We ran WC on CrB-type YSi [Cmcm] ((100) biaxial strain, ε∥ = +3%, ε⊥ = 0) and found that its electronic DOS in a window of about ±0.2 eV centered on the Fermi energy is 0.589 states/eV per atom and its ⟨vF⟩ is 4.072 10⁵ m/s. When Nb8Sn [Fmmm] is calculated with r²SCAN+D3(BJ), the electronic DOS in a window of about ±0.2 eV centered on the Fermi energy is 0.975 states/eV per atom. When Cu3AsSe4 [P-43m] (at 1.5 GPa) is calculated with rMS-RPBEl, the electronic DOS in a window of about ±0.2 eV centered on the Fermi energy is 0.372 states/eV per atom. When AlTi2C [R-3m] is calculated with r²SCAN+rVV10, the electronic DOS in a window of about ±0.2 eV centered on the Fermi energy is 0.326 states/eV per atom and the ⟨vF⟩ is 4.354 10⁵ m/s. We ran PBEsol on Pd2La2PSbO2 [P4mm] and found that its electronic DOS in a window of about ±0.2 eV centered on the Fermi energy is 0.432 states/eV per atom, its Hill shear modulus is 37.12 GPa, its Young's modulus E in the Hill approximation is 97.56 GPa, its elastic stiffness coefficient c11 is 162.6 GPa, its elastic stiffness coefficient c12 is 60.51 GPa and its elastic stiffness coefficient c13 is 70.64 GPa. When α-Pt2Si (+2.4% (100) biaxial strain) is calculated with HSE06, the electronic DOS in a window of about ±0.2 eV centered on the Fermi energy is 0.199 states/eV per atom, the ⟨vF⟩ is 13.18 10⁵ m/s, the strain-induced change in total energy is 12.14 meV atom⁻¹ and the ⟨σ∥⟩ (tension positive) is 4.439 GPa. When Hf3Zn2In [P4/mmm] (-0.5% uniaxial strain along [001]) is calculated with OFR2, the electronic DOS in a window of about ±0.2 eV centered on the Fermi energy is 0.758 states/eV per atom. When InBSb2 [P-4m2] is calculated with HLE17, the electronic DOS in a window of about ±0.2 eV centered on the Fermi energy is 0.058 states/eV per atom. When IrLaAs [I4_1md] (-1% (100) biaxial strain) is calculated with PBEsol, the electronic DOS in a window of about ±0.2 eV centered on the Fermi energy is 0.591 states/eV per atom, the strain-induced change in total energy is 2.443 meV atom⁻¹ and the ⟨σ∥⟩ (tension positive) is -1.787 GPa. We ran HSE06 on Al2In2PSb3 [P3m1] and found that its electronic DOS in a window of about ±0.2 eV centered on the Fermi energy is 0.025 states/eV per atom. When ZnPdPtZr [F-43m] is calculated with r2SCAN, the electronic DOS in a window of about ±0.2 eV centered on the Fermi energy is 0.552 states/eV per atom, the ⟨vF⟩ is 5.384 10⁵ m/s, the orientationally averaged unscreened plasma frequency is 5.071 eV and the direction-averaged ρλ is 10.74 10⁻¹⁶ Ω m². When Sb3Al2AsN2P2 [Cm] is calculated with SG4, the electronic DOS in a window of about ±0.2 eV centered on the Fermi energy is 0.108 states/eV per atom. We ran HSE03 on LaCuAuAg [R3m] and found that its electronic DOS in a window of about ±0.2 eV centered on the Fermi energy is 0.510 states/eV per atom and its ⟨vF⟩ is 5.154 10⁵ m/s. We ran r2SCAN on AlAuZr [P6_3/mmc] (uniaxial ε_[11-20] = +3%, ε⊥ = 0) and found that its electronic DOS in a window of about ±0.2 eV centered on the Fermi energy is 0.767 states/eV per atom, its strain-induced change in total energy is 12.33 meV atom⁻¹ and its σ (uniaxial, tension positive) is 6.704 GPa. When InPt2Ti [P4/mmm] is calculated with SOGGA, the electronic DOS in a window of about ±0.2 eV centered on the Fermi energy is 0.693 states/eV per atom and the ⟨vF⟩ is 3.311 10⁵ m/s. When InNb3 [Pm-3n] is calculated with MS0, the electronic DOS in a window of about ±0.2 eV centered on the Fermi energy is 1.441 states/eV per atom. We ran HISS on Al2Nb [Pmmn] and found that its electronic DOS in a window of about ±0.2 eV centered on the Fermi energy is 0.404 states/eV per atom. When Zn3Pd [P6_3/mmc] is calculated with HSE12s, the electronic DOS in a window of about ±0.2 eV centered on the Fermi energy is 0.279 states/eV per atom. When BiSnCu2Au2 [I4mm] is calculated with PBEsol, the electronic DOS in a window of about ±0.2 eV centered on the Fermi energy is 0.312 states/eV per atom. When L12 AlPt3 ((110) biaxial strain, ε∥ = +1.6%, ε⊥ = 0) is calculated with LDA, the electronic DOS in a window of about ±0.2 eV centered on the Fermi energy is 0.686 states/eV per atom, the ⟨vF⟩ is 3.876 10⁵ m/s, the strain-induced change in total energy is 14.33 meV atom⁻¹ and the ⟨σ∥⟩ (tension positive) is 9.585 GPa. When HfTiAsP [P63mc] is calculated with vdW-DF3-opt1, the electronic DOS in a window of about ±0.2 eV centered on the Fermi energy is 0.313 states/eV per atom. We ran HISS on Al2InNSb2 [Cm] and found that its electronic DOS in a window of about ±0.2 eV centered on the Fermi energy is 0.210 states/eV per atom. When TiZrHf2Si2 [Fmm2] is calculated with r2SCAN, the electronic DOS in a window of about ±0.2 eV centered on the Fermi energy is 0.420 states/eV per atom, the orientationally averaged unscreened plasma frequency is 3.247 eV and the direction-averaged ρλ is 21.04 10⁻¹⁶ Ω m². When TiHf2N2 [R-3m] is calculated with BEEF-vdW (remark: doubtful: the average over energy may be far from the value at the Fermi level itself, and can even change the other way), the electronic DOS in a window of about ±0.2 eV centered on the Fermi energy is 0.487 states/eV per atom.